{"formula": "cubic Rh(111) deposited on monoclinic MoO2(10-1)", "xc": "r²SCAN+rVV10", "work of separation (WoS) [J m-2]": 2.32, "shortest nearest-neighbor distance across the interface [Å]": 1.98, "contact potential difference (CPD) [eV]": 0.285}